Computed values

formula	space group	system	theory	result
Y₅AsS₄	Immm	-	G0W0 from r2SCAN	inelastic lifetime τ of 2 eV electrons in the G0W0 approximation 5.6 fs; G0W0 electron inelastic mean free path at 2 eV 3.6 nm; G0W0 electron inelastic mean free path at 5 eV 0.8 nm; hot-hole lifetime at 2 eV (G0W0) 5.2 fs; hot-hole inelastic mean free path λh at 2 eV from one-shot GW 2.63 nm
Pt₂Y	Fd3̄m	-	G0W0 from r2SCAN	inelastic lifetime τ of 2 eV electrons in the G0W0 approximation 6.1 fs; G0W0 electron inelastic mean free path at 2 eV 1.7 nm; G0W0 electron inelastic mean free path at 5 eV 0.69 nm; hot-hole lifetime at 2 eV (G0W0) 8.8 fs; hot-hole inelastic mean free path λh at 2 eV from one-shot GW 2.2 nm
Pd3Bi2Te2	C2/m	-	G0W0 from r2SCAN	inelastic lifetime τ of 2 eV electrons in the G0W0 approximation 7.2 fs; G0W0 electron inelastic mean free path at 2 eV 2.9 nm; G0W0 electron inelastic mean free path at 5 eV 1.9 nm; hot-hole lifetime at 2 eV (G0W0) 9.7 fs; hot-hole inelastic mean free path λh at 2 eV from one-shot GW 2.04 nm
Hf3ZrN	Cm	-	G0W0 from r2SCAN	inelastic lifetime τ of 2 eV electrons in the G0W0 approximation 5.2 fs; G0W0 electron inelastic mean free path at 2 eV 1.1 nm; G0W0 electron inelastic mean free path at 5 eV 0.3 nm; hot-hole lifetime at 2 eV (G0W0) 2.9 fs; hot-hole inelastic mean free path λh at 2 eV from one-shot GW 0.5 nm
Ni₂Se	Cmcm	-	G0W0 from r2SCAN	inelastic lifetime τ of 2 eV electrons in the G0W0 approximation 3.2 fs; G0W0 electron inelastic mean free path at 2 eV 1.62 nm; G0W0 electron inelastic mean free path at 5 eV 1.0 nm; hot-hole lifetime at 2 eV (G0W0) 2.0 fs; hot-hole inelastic mean free path λh at 2 eV from one-shot GW 0.3 nm
CaSr₄Si₃	I4/mcm	-	G0W0 from r2SCAN	inelastic lifetime τ of 2 eV electrons in the G0W0 approximation 9.3 fs; G0W0 electron inelastic mean free path at 2 eV 1.8 nm; G0W0 electron inelastic mean free path at 5 eV 0.4 nm; hot-hole lifetime at 2 eV (G0W0) 3.0 fs; hot-hole inelastic mean free path λh at 2 eV from one-shot GW 0.8 nm
MgTc	Pm-3m	start: r²SCAN	G0W0 from r2SCAN	inelastic lifetime τ of 2 eV electrons in the G0W0 approximation 2.4 fs; G0W0 electron inelastic mean free path at 2 eV 2.3 nm; hot-hole lifetime at 2 eV (G0W0) 1.8 fs; hot-hole inelastic mean free path λh at 2 eV from one-shot GW 0.6 nm; G0W0 electron inelastic mean free path at 5 eV 1.2 nm
Ru2Ge	Pnma	-	G0W0 from r2SCAN	inelastic lifetime τ of 2 eV electrons in the G0W0 approximation 4.5 fs; G0W0 electron inelastic mean free path at 2 eV 1.7 nm; G0W0 electron inelastic mean free path at 5 eV 1.2 nm; hot-hole lifetime at 2 eV (G0W0) 3.2 fs; hot-hole inelastic mean free path λh at 2 eV from one-shot GW 0.7 nm
Rb5Sb2As2	C2/m	-	G0W0 from r2SCAN	inelastic lifetime τ of 2 eV electrons in the G0W0 approximation 3.12 fs; G0W0 electron inelastic mean free path at 2 eV 1.0 nm; G0W0 electron inelastic mean free path at 5 eV 0.5 nm; hot-hole lifetime at 2 eV (G0W0) 1.2 fs; hot-hole inelastic mean free path λh at 2 eV from one-shot GW 0.2 nm
HfSc₂N	P6₃/mmc	start: r²SCAN	G0W0 from r2SCAN	inelastic lifetime τ of 2 eV electrons in the G0W0 approximation 3.4 fs; G0W0 electron inelastic mean free path at 2 eV 1.3 nm; hot-hole lifetime at 2 eV (G0W0) 1.4 fs; hot-hole inelastic mean free path λh at 2 eV from one-shot GW 0.63 nm; G0W0 electron inelastic mean free path at 5 eV 0.3 nm
Al₃TiY₂	R3̄m	-	G0W0 from r2SCAN	inelastic lifetime τ of 2 eV electrons in the G0W0 approximation 3.7 fs; G0W0 electron inelastic mean free path at 2 eV 0.9 nm; G0W0 electron inelastic mean free path at 5 eV 0.4 nm; hot-hole lifetime at 2 eV (G0W0) 3.0 fs; hot-hole inelastic mean free path λh at 2 eV from one-shot GW 1.3 nm
Hf₃GeC₂	P6₃/mmc	-	G0W0 from r2SCAN	inelastic lifetime τ of 2 eV electrons in the G0W0 approximation 10.4 fs; G0W0 electron inelastic mean free path at 2 eV 5.2 nm; G0W0 electron inelastic mean free path at 5 eV 1.0 nm; hot-hole lifetime at 2 eV (G0W0) 17.0 fs; hot-hole inelastic mean free path λh at 2 eV from one-shot GW 6.72 nm